DFT results

With r²SCAN+rVV10, we obtain for CO/Ni(100), clean surface (coverage 1.04 per nm², intact) a closest bonding distance of adsorbate C to surface Ni of 2.02 Å and a maximum change in C–O bond length upon adsorption of 0.071 Å.